Computed values

perovskite SrZrO3 with 4 Ba for Sr in 8 formula units, one quasi-random cell, stress-free by HSE06 on r2SCAN+rVV10 geometries (remark: not checked against measurements) => formation energy relative to 0.5 perovskite SrZrO3 + 0.5 perovskite BaZrO3 55.6 meV per formula unit